First-principles data

| compound | symmetry | system | method | remark | result |
|---|---|---|---|---|---|
| LiLa₂FeO₆ | R3̄ | neutral interstitial Li, 40-atom simulation cell, with respect to the elemental phases | r2SCAN meta-GGA | not the ground state | energy of formation -0.11 eV |
| HfGeO₄ | P4̄2₁m | (100) surface plane, d_slab = 11.6 Å | HSE06 hybrid DFT | - | mean nearest-neighbour distance 1.853 Å; vertical distance between the film's topmost and bottommost nuclei 11.26 Å; smallest interatomic separation 1.724 Å |